Calculations on N on O's site in YAG (Y3Al5O12) (Ia-3d) with DFT-HSE06 yield a distance between N and its nearest neighbor O in the +3 charge state of 1.25 Å and a distance of the N atom from the lattice site, charge +3 of 0.70 Å.